{"formula": "gas-phase dissociative ionization e⁻ + MoMe(CO) → MoMe⁺ + CO + 2 e⁻", "xc": "ωB97M-V//ωB97X-D3(BJ)", "remark": "not checked against measurements", "0 K thermochemical limit for the reaction [eV]": 8.08}
{"formula": "gas-phase dissociative electron attachment e⁻ + WO2H(OiPr) → W(O)H(OiPr)⁻ + O", "xc": "PBE0-D3(BJ)//ωB97X-D3(BJ)", "remark": "not checked against measurements", "0 K thermochemical limit for the reaction [eV]": 6.33}
{"formula": "gas-phase dissociative ionization e⁻ + Rh(MeCp)(C2H4) → Rh(MeCp) + C2H4⁺ + 2 e⁻", "xc": "PBE0-D3(BJ)//ωB97X-D3(BJ)", "remark": "not checked against measurements", "0 K thermochemical limit for the reaction [eV]": 12.17}
{"formula": "gas-phase dissociative ionization e⁻ + SiF2(OtBu) → SiF(OtBu)⁺ + F + 2 e⁻", "xc": "ωB97M-V//ωB97X-D3(BJ)", "remark": "not checked against measurements", "0 K thermochemical limit for the reaction [eV]": 13.45}
{"formula": "gas-phase electron-impact dissociative ionization e + Ru(CO)3(PF3) → Ru(CO)2(PF3)⁺ + CO + 2e", "xc": "B2GP-PLYP-D3(BJ)//ωB97X-D3(BJ)", "remark": "not checked against measurements", "0 K thermochemical limit for the reaction [eV]": 9.53}
{"formula": "gas-phase ion-pair formation e⁻ + InMe(NEt2) → InMe⁻ + NEt2⁺ (rearranged) + e⁻", "xc": "r2SCAN-D4//ωB97X-D3(BJ)", "remark": "not checked against measurements", "0 K thermochemical limit for the reaction [eV]": 6.01}
{"formula": "gas-phase ion-pair formation e⁻ + TeCl(SMe) → TeCl⁻ + SMe⁺ + e⁻", "xc": "ωB97M-V//ωB97X-D3(BJ)", "remark": "not checked against measurements", "0 K thermochemical limit for the reaction [eV]": 9.05}
{"formula": "gas-phase dissociative electron attachment e⁻ + AlMe(hfac) → Al(hfac)⁻ + CH3", "case": "hfac: hexafluoroacetylacetonato", "xc": "PBE0-D3(BJ)//ωB97X-D3(BJ)", "remark": "not checked against measurements", "0 K thermochemical limit for the reaction [eV]": 0.73}
{"formula": "the gas-phase dissociative electron attachment e⁻ + GaMe2(NHtBu) → GaMe2⁻ + NHtBu", "xc": "PBE0-D3(BJ)//ωB97X-D3(BJ)", "remark": "not checked against measurements", "0 K thermochemical limit for the reaction [eV]": 2.66}
{"formula": "gas-phase electron-impact dissociative ionization e + Mo(CF3)Cl5 → MoCl5⁺ + CF3 + 2e", "xc": "ωB97M-V//ωB97X-D3(BJ)", "remark": "not checked against measurements", "0 K thermochemical limit for the reaction [eV]": 9.74}
{"formula": "the gas-phase dissociative electron attachment e⁻ + HfH(NMe2)2 → HfH(NMe2) + NMe2⁻", "xc": "ωB97M-V//ωB97X-D3(BJ)", "remark": "not checked against measurements; the spin-orbit correction may lower a closed shell slightly too much", "0 K thermochemical limit for the reaction [eV]": 3.47}
{"formula": "gas-phase dissociative ionization e⁻ + GeMe3(CF3) → GeMe3 + CF3⁺ + 2 e⁻", "xc": "B2GP-PLYP-D3(BJ)//ωB97X-D3(BJ)", "remark": "not checked against measurements", "0 K thermochemical limit for the reaction [eV]": 12.59}